r2SCAN meta-GGA gives Y3MgRh4 (R-3m, #166) a hyperbolic bandwidth of 0.00 eV and an average imaginary part of the interband relative permittivity (800–2500 nm) of 36.
r2SCAN+rVV10 gives Rb2NbCl6 (Fm-3m) a calculated bandgap energy of 0.3 eV.
r2SCAN+U predicts that CsBe2VF8 (R-3, #148) has a DOS effective mass md* of the conduction band of 21 m_0, an electron effective density of states (Nc) at 300 K of 2.4e+21 per cm³, an energy separation to the next conduction band of the same spin of 2.24 eV, a spin splitting between the conduction band edges of 1.29 eV, a hole effective mass of 35 m_0 and a m*_DOS,h of 19 m_0.
r2SCAN meta-GGA gives Pd6AgZn2 (Fmmm) an average QTAIM atomic volume of Pd of 16.0 Å^3, an average QTAIM atomic volume of Ag of 14.7 Å^3 and an average QTAIM atomic volume of Zn of 11.1 Å^3.
r2SCAN shifted to the HSE06 gap predicts that Ba2RhO3F (P4/nmm, #129) has a refractive index at 589 nm (E ⊥ c) of 3.14 and a nc(589 nm) of 2.38.
r2SCAN meta-GGA gives Sr2CaAu2 (P4/mbm, #127) a reflectivity at 450 nm of 63 %, a reflectivity at 550 nm of 67 %, a reflectivity at 633 nm of 69 % and a reflectivity at 650 nm of 69 %.
r2SCAN shifted to the HSE06 gap gives Rb2Li2ZrO4 (C2/m, #12) a nc(589 nm) of 1.80, an index of refraction along b at a wavelength of 589 nm of 1.86 and a refractive index along a* (λ = 589 nm) of 1.87.
r2SCAN+rVV10 gives Rb2Ag2PaTe4 (C2/m, #12) a distance to the convex hull of 0.0 meV per atom, an energy of cohesion of 3.70 eV atom⁻¹, a mass density of 6.24 g/cc and a SOC-corrected formation energy of -0.925 eV atom⁻¹.
r2SCAN meta-GGA gives BaPd2Zn (Pmmn, #59) an absolute value of the nuclear quadrupole coupling constant of palladium of 146 MHz, a highest-frequency Pd NQR line of 43.8 MHz, an EFG Vzz (Zn) of 6.28 ×10²¹ V/m², an EFG asymmetry parameter η at the Zn site of 0.16, an absolute value of the nuclear quadrupole coupling constant of zinc of 18.5 MHz and a highest-frequency Zn NQR line of 5.53 MHz.
HSE06 hybrid DFT gives Na3Cm2(BO3)3 (Amm2, #38) a calculated smallest direct gap of 4.82 eV and a calculated Eg (with SOC) of 4.50 eV.
r2SCAN meta-GGA gives ScCu12 (I4/mmm, #139) a Cu–Cu nearest-neighbor distance of 2.37 Å and a minimum Sc–Cu interatomic distance of 2.93 Å.
r2SCAN meta-GGA gives Sr3Pd7Ga2 (R-3m) a reflectivity at 450 nm of 51 %, a reflectivity at 550 nm of 57 %, a reflectivity at 633 nm of 58 % and a reflectivity at 650 nm of 57 %.